DFT results

ordered Cd0.375Zn0.625Te (space group Pmm2, #25), neutral point defect Cd(Zn) (site 1 of 4), 32-atom cell, from the pure elements
functional: PBEsol
defect formation energy: 0.07 eV

La6CO5 (space group C2/m, #12), (010)-oriented surface, 16.4 Å film
functional: r2SCAN
mean distance to the nearest neighbour: 2.501 Å
distance between the film's outermost nuclei: 14.67 Å
shortest distance between two atoms: 2.387 Å

CuNi (space group C2/m, #12), (001)-oriented surface, 17.0 Å film
functional: vdW-DF-cx
work function: 4.62 eV

Hg5S2Te3 (space group I-4m2), As substituting for S, 1 in 10
functional: r2SCAN
theoretical gap between filled and empty levels: 0.000 eV

AlAg2Ba (space group R-3m, #166), (11-20)-oriented surface, 11.4 Å film
functional: optB88-vdW
work function: 3.35 eV

Co2NbSc (space group P4/mmm, #123), (110)-oriented surface, 8.6 Å film
functional: PET-OMat-S (machine-learned potential)
surface energy: 1.49 J/m²

AlZn8Mg3 (space group R3m, #160), point defect Ge(Al), 1 in 4
functional: r2SCAN
remark: doubtful
density of states within about 0.4 eV of the Fermi level: 0.247 states/eV per atom

Al2Te3 (space group Cc, #9), (010)-oriented surface, 6.3 Å film
functional: LAK
remark: doubtful: it includes the strain energy of another functional's geometry
surface energy: 0.36 J/m²

ordered In0.25Ga0.75Te0.75S0.25 (space group P3m1, #156), neutral point defect Va(Te) (site 2 of 3), 32-atom cell, from the pure elements
functional: rVV10
defect formation energy: 2.11 eV

CaGa4O7 (space group C2/c)
functional: HSE06
lattice constant a: 13.14 Å
lattice constant b: 9.140 Å
lattice constant c: 5.624 Å

NiCoFeMn (space group P3m1, #156), (11-20)-oriented surface, 6.1 Å film
functional: HSE06
net moment: 2.43 μB per atom

MoW2SiC4 (space group P3m1, #156)
functional: PBEsol
density of states within about 0.2 eV of the Fermi level: 0.472 states/eV per atom
shear modulus (Hill average): 58.41 GPa
Young's modulus (Hill average): 162.3 GPa
elastic constant C11: 321.3 GPa
elastic constant C12: 181.1 GPa
elastic constant C13: 194.0 GPa

Cu2CdSnS4 (space group Pmn21), Bi substituting for Cd, 1 in 4
functional: LDA
remark: doubtful: it includes the strain energy of another functional's geometry
substitution energy: 2.08 eV

ordered Hf0.5Ti0.5Se2 (space group Pc, #7)
functional: HSE06
mean distance from Hf to its 7 nearest neighbours: 2.715 Å
mean distance from Ti to its 7 nearest neighbours: 2.647 Å

In2ZnCu2Se5 (space group Cm, #8)
functional: r2SCAN
volume: 24.2 Å³ per atom

ordered CdS0.5Se0.5 (space group I-42d, #122), (110)-oriented surface, 4.2 Å film
functional: HISS
ionization potential: 6.75 eV